DFT results

* amorphous HfO2 with 6.7 F per nm², surface Hf atom (bonded to 5 O and F, and to F of the adsorbate; 3.3 Å below the adsorbate-free surface's top heavy atom) beside intact adsorbed SiF4, coverage 0.84 per nm²: r2SCAN on r2SCAN+rVV10 geometries (remark: one small patch, and a learned potential made the glass; the surface is metastable, as it has a lower form; a bond of the surface opens) ground-state Bader charge of Hf 2.68 e, Q_Bader of Hf (final state, incl. core-hole charge) 2.83 e